First-principles data

When cleavage fracture on a (0001) plane decorated with Ta_Ru substitutional defects in Ru (ruthenium metal) (space group P63/mmc, #194) (3.95 Ta per nm² or 1 per 4 primitive cells of the plane, neutral cell, cut between atomic planes 2.13 Å apart) is calculated with RPBE on rescaled r²SCAN geometries (remark: the same calculation in r2SCAN missed its lab check), the change in the relaxed work of separation per Ta atom (its segregation energy from the crystal to the new surface, negative if it embrittles) is -0.02 eV and the relative change in the relaxed work of separation (from the pure crystal's) is -0.3 %.